{"compound": "SnZnRhIr", "space_group": "F-43m, No. 216", "system": "on the lattice of IrRhZnGa", "method": "r2SCAN", "DOS near EF (about ±0.2 eV) [states/eV per atom]": 0.435, "mean Fermi velocity ⟨vF⟩ [10⁵ m/s]": 4.437, "direction-averaged ωp [eV]": 5.374, "⟨ρλ⟩ (orientational average) [10⁻¹⁶ Ω m²]": 14.01}
{"compound": "Ni2SrSi2", "space_group": "I4/mmm, No. 139", "method": "PBEsol", "DOS near EF (about ±0.2 eV) [states/eV per atom]": 0.611, "Voigt–Reuss–Hill shear modulus [GPa]": 54.45, "E_Hill [GPa]": 136.0, "C11 [GPa]": 196.8, "C12 [GPa]": 44.21, "C13 [GPa]": 61.22}
{"compound": "Al8Si", "space_group": "I4/mmm, No. 139", "method": "HSE06", "DOS near EF (about ±0.2 eV) [states/eV per atom]": 0.348}
{"compound": "Rh3Hf2Y", "space_group": "P4/mmm, No. 123", "method": "SCAN", "DOS near EF (about ±0.2 eV) [states/eV per atom]": 0.685}
{"compound": "gamma-TiAl", "space_group": "P4/mmm", "method": "LDA", "DOS near EF (about ±0.2 eV) [states/eV per atom]": 0.900, "mean Fermi velocity ⟨vF⟩ [10⁵ m/s]": 3.700}
{"compound": "Hf3Se5Te", "space_group": "P3m1", "method": "LDA", "DOS near EF (about ±0.2 eV) [states/eV per atom]": 0.164}
{"compound": "ordered Ge2.5Si1.5C", "space_group": "R3m, No. 160", "method": "PBEsol", "DOS near EF (about ±0.2 eV) [states/eV per atom]": 0.136}
{"compound": "W3Ti2CN4", "space_group": "P3m1, No. 156", "method": "AM05", "DOS near EF (about ±0.2 eV) [states/eV per atom]": 0.405}